Calculated properties

LaAuS2 (Pbcm, orthorhombic), P_S defect (5-fold site), on 1 of 16 sublattice sites
functional: PBEsol+D3(BJ)
remark: doubtful: it includes the strain energy of another functional's geometry
substitution energy: 2.82 eV

Sc3RhIn3Sn2(10-10) surface (P-62m, hexagonal), 12.7 Å thick film
functional: HISS
density of states within about 0.2 eV of the Fermi level: 0.336 states/eV per atom

MgAl2GeN4(100) surface (I-42m, tetragonal), 11.3 Å thick film
functional: PBEsol+D3(BJ)
electron affinity: 5.90 eV

VCr (Cmmm)
functional: hybrid DFT (HSE06)
density of states within about 0.2 eV of the Fermi level: 0.619 states/eV per atom
mean Fermi velocity: 6.412 10⁵ m/s

LaNiRuGe2 (I-4m2, tetragonal), neutral Ru_Ge defect, calculated in a cell of 25 atoms
functional: hybrid DFT (HSE06)
density of states within about 0.4 eV of the Fermi level: 0.437 states/eV per atom

Cs3PtO4 (I4/mmm, tetragonal), N_O defect, on 1 of 16 sublattice sites
functional: DFT (LDA)
density of states within about 0.4 eV of the Fermi level: 0.883 states/eV per atom

Hf2AlB6, slab cut parallel to the (10-10) plane, thickness ≈ 9 Å, indexed as {11-20} in the underlying hexagonal cell, Nb substituted for the outermost Hf
functional: PBEsol+DMFT
largest lasting moment of a d shell in the paramagnet: 0.094 μB
largest instantaneous moment of a d shell: 1.707 μB
mass enhancement of the quasiparticles: 1.042

AuAgBiSe3(010) surface (P21/m, monoclinic), 6.1 Å thick film
functional: DFT (PBEsol)
mean distance to the nearest neighbour: 2.551 Å
distance between the film's outermost nuclei: 4.907 Å
shortest distance between two atoms: 2.456 Å

PdNi3B2 (Fmm2, orthorhombic)
functional: PET-OMat-S (machine-learned potential)
remark: without LO-TO splitting
top optical phonon: 479 cm⁻¹

Ti2Nb6GaB7 (Cm, monoclinic), well-separated dopants
functional: hybrid DFT (HSE06)
remark: doubtful: it includes the strain energy of another functional's geometry
interaction energy of the pair (negative for attraction): 0.006 eV

SrAc2S2H4 (I4/mmm, tetragonal)
functional: hybrid DFT (HSE06)
lattice constant a: 4.187 Å
lattice constant c: 19.50 Å
density: 5.925 g/cm³
mean distance to the nearest neighbour: 2.660 Å
shortest distance between two atoms: 2.519 Å

Fe5AlSi4 (P4/mmm, tetragonal)
functional: DFT (LDA)
density of states within about 0.2 eV of the Fermi level: 0.363 states/eV per atom

RbK2IrH6 (Fm-3m), neutral Rb antisite on the K site, 30-atom cell, from the pure elements
functional: BEEF-vdW
remark: doubtful: it includes the strain energy of another functional's geometry
defect formation energy: 0.08 eV

orthorhombic dimolybdenum carbide(110) surface, 3.7 Å thick film
functional: DFT (r2SCAN)
mean distance to the nearest neighbour: 2.076 Å
distance between the film's outermost nuclei: 2.143 Å
shortest distance between two atoms: 2.070 Å

Au3Cu13 (Amm2), neutral Au vacancy (next to 1 Au and 11 Cu), 32-atom cell, Au-rich
functional: hybrid DFT (HSE06)
remark: doubtful: it includes the strain energy of another functional's geometry
defect formation energy: 1.23 eV

In2GaP3 (Pmm2), neutral In-on-P antisite (site 1 of 4), 24-atom cell
functional: hybrid DFT (HSE06)
remark: doubtful: the moment doesn't fit the electron count, so bands are partly filled on this k-mesh
theoretical widest gap near the Fermi level: 0.221 eV
theoretical gap between filled and empty levels: 0.000 eV
net spin moment of the cell: 1.5 μB
largest spin moment on one atom: 0.237 μB